Q: What does LDA (VWN) give for Ni2PdIn3 (Cmmm) (+1% biaxial strain in the (001) plane)?
A: The density of states within about 0.2 eV of the Fermi level is 0.522 states/eV per atom.

Q: What does PBEsol give for LiMo2NaO4 (C2/m) (under biaxial strain of +0.8% in the (100) plane)?
A: The density of states within about 0.2 eV of the Fermi level is 0.116 states/eV per atom, the energy relative to the unstrained cell is 1.485 meV/atom and the mean in-plane stress, positive in tension is 3.376 GPa.

Task: estimate the r2SCAN result for TiReS4 (P-6m2) (on the lattice of WReS4).
Answer: density of states within about 0.2 eV of the Fermi level 0.542 states/eV per atom, spin polarisation near the Fermi level 63.05 % and largest spin moment on one atom 0.628 μB

Q: What does PBEsol give for C2NbSi2Sn (Imm2) (under 3 GPa pressure)?
A: The density of states within about 0.2 eV of the Fermi level is 0.453 states/eV per atom.

Q: What does revTPSS give for NNb (Fm-3m)?
A: The density of states within about 0.2 eV of the Fermi level is 0.503 states/eV per atom and the mean Fermi velocity is 8.023 10⁵ m/s.

Q: What does PBEsol give for Co3Ge4Ni (R3) ((0001) in-plane biaxial strain of +1.6%, no out-of-plane cell relaxation) (remark: doubtful: the k-mesh, or the interpolation on it, may be too coarse)?
A: The density of states within about 0.2 eV of the Fermi level is 0.452 states/eV per atom.

Task: estimate the PBE result for NiPd (R-3m).
Answer: density of states within about 0.2 eV of the Fermi level 1.542 states/eV per atom, mean Fermi velocity 2.974 10⁵ m/s and largest spin moment on one atom 0.836 μB

Q: What does PBE give for AgAu2InSn (P3m1) (under biaxial strain of -1.2% in the (10-10) plane)?
A: The density of states within about 0.2 eV of the Fermi level is 0.346 states/eV per atom and the mean in-plane stress, positive in tension is -0.031 GPa.

Q: What does PBE give for Co2GeV (Fm-3m)?
A: The density of states within about 0.2 eV of the Fermi level is 0.863 states/eV per atom, the mean Fermi velocity is 1.855 10⁵ m/s, the spin polarisation near the Fermi level is 73.35 % and the largest spin moment on one atom is 1.062 μB.

Task: estimate the r2SCAN result for AuNi2Sn (P4/mmm).
Answer: density of states within about 0.2 eV of the Fermi level 0.560 states/eV per atom and mean Fermi velocity 4.061 10⁵ m/s

Q: What does PBE give for Bi3Sb (Cm) (+0.75% uniaxial strain along [100]) (remark: doubtful)?
A: The density of states within about 0.2 eV of the Fermi level is 0.093 states/eV per atom.

Task: estimate the LDA result for Co3Pd (P-6m2).
Answer: density of states within about 0.2 eV of the Fermi level 1.002 states/eV per atom, mean Fermi velocity 3.017 10⁵ m/s, spin polarisation near the Fermi level -64.12 % and largest spin moment on one atom 1.705 μB